{"compound": "rutile SnO2", "space_group": "P42/mnm", "system": "Ag on Sn's site, charge 0, spin 1/2, about C2h symmetry, nucleus: Sn with 6 O at 2.02 to 2.07 Å, 3.21 Å from the atom with the most spin, mean of 2 alike", "method": "r2SCAN on HSE06 geometries", "remark": "the isotropic part lacks core polarization", "isotropic ¹¹⁹Sn hyperfine coupling constant A_iso [MHz]": 161, "axial component b of the tin-119 hyperfine tensor (A∥ = A_iso + 2b) [MHz]": -3.70}
{"compound": "wurtzite AlN", "space_group": "P6₃mc", "system": "Sn dopant on an Al site, charge 0, spin 1/2, about Cs symmetry, nucleus: Sn with 4 N at 2.10 to 2.16 Å, part of the defect and with the most spin", "method": "DFT-HSE06", "remark": "this charge is never the stable one; the isotropic part lacks core polarization", "isotropic ¹¹⁹Sn hyperfine coupling constant A_iso [MHz]": -10741, "axial component b of the tin-119 hyperfine tensor (A∥ = A_iso + 2b) [MHz]": -112}